According to DFT-r2SCAN, a Zn atom (neighbours O at 1.94, 2.05 and 2.09 Å; H at 1.54 Å; nearest metal Ga at 2.70 Å; 1.54 Å from the defect) at an O vacancy holding one H (charge -1; as H on metal; the missing O was bonded to 2 In and 2 Zn; nearest metals In at 1.7 Å, Zn at 1.8 Å, In at 2.1 Å, Zn at 2.3 Å and Ga at 3.4 Å) in low-density a-InGaZnO4 model with ρ = 5.24 g·cm⁻³ (remark: not checked against measurements; a learned potential made the glass; it may ionize in a larger cell; metals trap two of the electrons, and in HSE06 such forms are almost never as stable as charge +1; without the cell's charged background, about 0.2 eV higher per unit of positive charge; with the core hole its sign may differ) has an initial-state Zn 1s core-level binding energy shift relative to the Zn average in the defect-free film of -0.10 eV and an initial-state chemical shift of the Zn 1s XPS binding energy from the same atom's defect-free value of -0.04 eV.